formula	system	theory	remark	Zn-O distance at the transition state (a bond that the reaction breaks, shortest of 3) [Å]	Zn-O distance at the transition state (a bond that the reaction breaks, longest of 3) [Å]	Cl-Zn bond length at the saddle point, shorter of two broken bonds [Å]	Cl-Zn distance at the TS (longer of the two bonds cleaved) [Å]
bare wurtzite ZnO(10-10)	etch step (*Cl)2(*O)2(*OH)Zn → the surface without it + ZnCl2(g) (ZnCl2 leaving; once the site has reacted with 2 HCl), 1.34 nm² cell	r²SCAN+rVV10	the saddle covers only part of the step; the saddle may be that of another motion	3.34	4.39	2.31	5.03